According to BEEF-vdW on rev-vdW-DF2 geometries, an ordered monolayer of C6H6O (R-OH → RO* + ½ H2, R = phenyl) on unmodified copper (111) (grafting density 3.64 molecules/nm², 1 per simulation cell) (remark: this kind of calculation missed its lab check; such changes were mostly too negative) has a change in work function on coating of -0.38 eV.